According to r2SCAN+rVV10, t-phase ZrO₂ (P42/nmc) with 6.25% Sc (cation-site basis) and 1.56% compensating O vacancies (O-site basis) (no applied stress, one SQS realization with cell contents Zr₃₀Sc₂O₆₃) has an effective coordination number of Sc of 6.1, an average length of bonds to Sc of 2.141 angstrom, an effective coordination number of Zr of 6.8, an average length of bonds to Zr of 2.158 angstrom, an effective coordination number of O of 3.4 and an average length of bonds to O of 2.157 angstrom.

According to B3LYP-D4/C-PCM with no outer waters, aqueous-phase [RuF₄(H₂O)₂]− (octahedral coordination, spin doublet) has an O-H bond distance (most positive H) of 0.974 angstrom, a zero-point energy of 150.7 kJ mol⁻¹ and a coordination number of the Ru center of 6.